First-principles data

HSE06 hybrid DFT predicts that S1 Se1 Sn1 in Pc (2/2 superlattice) has a direction-averaged hole mass m_h (harmonic mean) of 0.755 m_0. r2SCAN meta-GGA gives Al2 Be1 Te4 in I-4 a direction-averaged hole mass m_h (harmonic mean) of 0.364 m_0. HLE17 gives Ag2 In1 S4 Sc1 in I-4 (1/1 superlattice) a direction-averaged hole mass m_h (harmonic mean) of 2.442 m_0. N12 predicts that Ag1 Au1 Li2 P4 in P1 (1/1 superlattice) (remark: doubtful) has a direction-averaged hole mass m_h (harmonic mean) of 0.462 m_0. r2SCAN meta-GGA predicts that Mg1 O4 Sr1 in C2 has a direction-averaged hole mass m_h (harmonic mean) of 1.832 m_0. MS-B86bl predicts that Hf1 O6 Sn1 Zn2 in R3 (1/1 superlattice) (remark: doubtful) has a direction-averaged hole mass m_h (harmonic mean) of 3.513 m_0. rev-vdW-DF2 gives S1 Se1 Zr1 in P2/m a direction-averaged hole mass m_h (harmonic mean) of 0.344 m_0. GLLB-SC predicts that ordered GaTe₀.₂₅Se₀.₂₅S₀.₅ in P3m1 (2/2 superlattice) has a direction-averaged hole mass m_h (harmonic mean) of 0.280 m_0. HSE06 hybrid DFT gives Ag1 Au1 C4 Rb2 in Pmmm (1/1 superlattice) a direction-averaged hole mass m_h (harmonic mean) of 0.774 m_0. HSE06 hybrid DFT predicts that Ag1 Br1 Ga2 S3 in Cm (remark: doubtful) has a direction-averaged hole mass m_h (harmonic mean) of 1.166 m_0. DFT (PBEsol) gives MgAl2Se4 in I-4 a direction-averaged hole mass m_h (harmonic mean) of 0.994 m_0, a modulus of rigidity (Hill average) of 18.85 GPa, an E_VRH of 48.12 GPa, a C11 of 51.89 GPa, a C12 of 22.65 GPa and a C13 of 31.19 GPa. DFT (PBEsol) predicts that As2 Au3 Cs1 Rb2 in R-3m has a direction-averaged hole mass m_h (harmonic mean) of 0.566 m_0. DFT (PBEsol) predicts that ordered CuIn₀.₅Al₀.₅SSe in P1 has a direction-averaged hole mass m_h (harmonic mean) of 0.384 m_0. DFT (PBEsol) predicts that Au1 La2 Li1 O2 S2 in P-4m2 has a direction-averaged hole mass m_h (harmonic mean) of 0.580 m_0. r2SCAN meta-GGA gives ordered LiTa₀.₅Nb₀.₅O₂ in P-3m1 (2/2 superlattice) a direction-averaged hole mass m_h (harmonic mean) of 0.850 m_0. r2SCAN+D4 gives InSe in Pnnm a direction-averaged hole mass m_h (harmonic mean) of 0.386 m_0 and a median of the optical transition energies of 3.757 eV. Experiment gives InSe (γ, R3m) a hole mass of 0.17 m_e (along c, photoluminescence).